{"formula": "amorphous phase of SiO₂", "case": "one HCl molecule", "xc": "r²SCAN+rVV10", "remark": "not checked against measurements; a learned potential made the glass", "activation energy for permeation, from the gas phase to the top of the easiest path through the glass (median of 5 cells) [eV]": 1.21, "median ZPE-corrected permeation barrier over 5 cells, from the free gas to the highest point of the easiest path through the amorphous network [eV]": 1.28, "median diffusion activation energy E_D (5 cells, maximum along the most favourable pathway through the glass, measured from the most stable site) [eV]": 1.68, "median ZPE-corrected diffusion barrier over 5 cells, from the most stable site to the highest point of the easiest path through the amorphous network [eV]": 1.70}
{"formula": "amorphous organosilicate dielectric (SiCOH) averaging 0.67 methyl groups per silicon atom (simulated as Si₂₇C₁₈O₄₅H₅₄)", "case": "one Cl2 molecule, single-cell bottleneck, center-to-nearest-atom distance 1.81 Å in the pristine glass, closest approach 2.61 Å between Cl and H", "xc": "r²SCAN+rVV10", "remark": "not checked against measurements; the glass is a bond-switching model; for the intact gas, which may also react with the glass; a lower path may be missing; the top is approximate, as no saddle converged", "activation energy of permeability (peak of the lowest-barrier path across the glass, gas-phase reference) [eV]": 0.65, "energy barrier for diffusion along the easiest path through the glass (highest point minus lowest-energy site) [eV]": 0.98, "zero-point energy correction to the permeation barrier [eV]": 0.03}